DFT results

NaMgSb (sodium magnesium antimonide) (Pnma)
functional: HSE06+D3
calculated least direct gap: 1.92 eV
density: 3.84 g/cm³
energy above competing phases: -121 meV/atom

Cu2ZnBr2Cl2 (Fmm2)
functional: HSE06
calculated least direct gap: 3.05 eV

YIrP (yttrium iridium phosphide) (P-6m2)
functional: PBE
net moment: 0.00 μB per atom

NaBC (P6_3/mmc)
functional: Boltzmann equation in r²SCAN
mean lattice thermal conductivity at 300 K by the Boltzmann equation in r2SCAN: 85.43 W/(m K)
lattice thermal conductivity in r2SCAN at 300 K in grains of 50 nm: 41.6 W/(m K)